Computed values

compound  space group  case  method  volume [Å3/atom]
Ir4Cu3  R3  -  CHGNet 0.3.0 (machine-learned potential)  13.6
SnCdZnO3  P-3m1  -  HSE06  12.9
MgCu2-type LaCo2  -  -  r2SCAN  16.4
PdAuAgIn  I-4m2  -3.6% biaxial strain in the (100) plane  r²SCAN+SOC  17.0
NbRu2RhAl2  P2/m  -  r2SCAN  14.2
Ru5Si  P2/m  -  PET-OMat-S (machine-learned potential)  13.7
Zn2Cd4SeTe5  P3m1  +1.5% biaxial strain in the (0001) plane  Stillinger-Weber (force field)  31.5
Ti6Si2C  P-62m  -  r²SCAN+SOC  14.1
CaMgF4  I4_1/a  -  SevenNet-0 (machine-learned potential)  13.0
AgGaGe5  P4/mmm  -  HISS+SOC  19.4
Y2Ru2GeSi  P4mm  at 4 GPa  LDA  18.0
BaGa4Al3  P4/mmm  -  PET-OMat-S (machine-learned potential)  22.2
CaScCu2Ga2  P-3m1  -  LDA  17.3
ordered In0.25Ga0.25Al0.5N  R-3m  uniaxially strained by -3% along [0001]  PET-OMAD-S+D3(BJ) (machine-learned potential)  9.2
NaHS  Cmcm  -  r²SCAN-L  16.3
Ag2InBSe4  I-4  -  PBEsol  22.8